The (11-20) surface of BaPd2Ge [P63/mmc] (4.4 Å film) was studied in BLYP (remark: doubtful), where its density of states within about 0.2 eV of the Fermi level equals 0.300 states/eV per atom.
A 2D slab of Ta2Hf2S4TeSe3 was studied in r2SCAN meta-GGA, where its mean distance to the nearest neighbour equals 2.547 Å, its height between the outermost atoms equals 3.548 Å, its lattice constant a equals 7.165 Å, its lattice constant b equals 12.46 Å, its mean distance from Se to its 3 nearest neighbours equals 2.629 Å and its mean distance from Te to its 3 nearest neighbours equals 2.837 Å.